OsO2 in P42/mnm, Bi substituting for Os, 1 in 8 | PET-MAD-S 1.6 (machine-learned potential) | substitution energy E$_{sub}$ 0.67 eV
CuAu-ordered Al$_{0.5}$In$_{0.5}$As in No. 115 | PW91 | calculated E$_{gap}$ 0.48 eV
ordered In$_{0.5}$Ga$_{0.25}$Al$_{0.25}$As in No. 8, (010) surface plane, 4.2 Å film | PBE | mean nearest-neighbour (NN) spacing 2.485 angstrom | film thickness (nucleus to nucleus) 2.886 angstrom | shortest nearest-neighbor distance 2.425 angstrom
ordered Hf$_{0.75}$Zr$_{0.25}$Te$_{1.25}$Se$_{0.75}$ in No. 8 | PBE | density of electronic states g(E) within roughly 0.4 eV on either side of the Fermi level 0.211 states/eV per atom
Hf3ZrSe8 in C2/m, neutral Zr interstitial, 24-atom cell, from the pure elements | PBE+D3(BJ) | energy of formation -1.57 eV
ordered GaP$_{0.5}$Sb$_{0.5}$ in No. 26 | PBE | ρ 4.841 g/cm³ | mean nearest-neighbour (NN) spacing 2.466 angstrom | a-axis length 4.127 angstrom | unit cell dimension b 7.150 angstrom | lattice constant c 6.793 angstrom | P–neighbour distance averaged over the 4 closest atoms 2.423 angstrom
Au2Bi in Fd-3m, Sn substituting for Bi, 1 in 8 | PBE (remark: doubtful) | density of electronic states g(E) within roughly 0.4 eV on either side of the Fermi level 0.246 states/eV per atom
AgCu$_3$O$_2$ in No. 64, (110) surface plane, 8.8 Å film | PBEsol+U+D3 (remark: doubtful: the cells may differ in a second way, such as a distortion that only some of them made, so their differences needn't come from the stated change) | calculated E$_{gap}$ 0.67 eV
tantalum(IV) selenide (TaSe$_2$) in No. 194, free-standing 2D crystal, 1 layer | LDA | cleaving energy 0.25 J/m²
Pb$_2$GeSi$_3$C$_3$Sn$_3$ in No. 8 | SevenNet-0 (machine-learned potential) | max. Γ phonon freq. (computed cell) 808.2 1/cm
PtNiAl3 in P3m1 | PBE (remark: without LO-TO splitting) | ω$_{max}$(Γ) 372 1/cm
Fe2P-type dipalladium silicide | PBEsol | ΔE$_f$ -0.76 eV per atom; vs lab value: formation enthalpy -240.2 kJ/mol
1T-stannic selenide in No. 164 | HSE06@PBE | calculated E$_g$^dir 1.462 eV; vs lab value: smallest direct gap 1.97 eV (CdI2 type, single crystal, 77 K, allowed direct transitions, optical absorption edge)
Na$_{12}$Au$_2$CuAgO$_8$ in No. 38 | PBE | Ag–neighbour distance averaged over the 2 closest atoms 2.025 angstrom
HfNbCN in P3m1 | MS2 | density of electronic states g(E) within roughly 0.4 eV on either side of the Fermi level 0.193 states/eV per atom
ordered In$_{0.5}$Ga$_{0.5}$N in No. 156, (11$\bar{2}$0) surface plane, 10.1 Å film | PBE (remark: doubtful: it includes the strain energy of another functional's geometry) | surface energy σ 1.19 J/m²
D023 HfAl3 in I4/mmm, Sc substituting for Hf, 1 in 10 | r²SCAN | substitution energy E$_{sub}$ -0.11 eV
CuTe, sheet | rSCAN | density of electronic states g(E) within roughly 0.4 eV on either side of the Fermi level 0.344 states/eV per atom
lanthanum lutetium oxide (LaLuO$_3$) in No. 156, (11$\bar{2}$0) surface plane, 5.6 Å film | PBE | conduction band minimum below the vacuum level 1.50 eV
cobalt metal (Co), thin film exposing the (111) face, about 8 Å thick, with Ni for the outermost Co | PBE+rVV10L | density of electronic states g(E) within roughly 0.2 eV on either side of the Fermi level 1.369 states/eV per atom | electron spin polarization in an energy window around E$_F$ -76.49 % | max. atomic spin moment m$_s$ 1.675 μB
RhGe in Pnma, (001) surface, 13.0 Å film | PBE | surface energy σ 1.45 J/m²
vacancy-ordered double perovskite rubidium chloroplatinate | PBE | static ε$_r$ 6.9
β-PbO in Pbcm, In substituting for Pb, 1 in 16 | LDA | total spin magnetic moment of the cell 1 μB | max. atomic spin moment m$_s$ 0.549 μB
ZrWN$_2$ in No. 187, (11$\bar{2}$0) surface plane, 3.6 Å film | PBE | density of electronic states g(E) within roughly 0.2 eV on either side of the Fermi level 0.535 states/eV per atom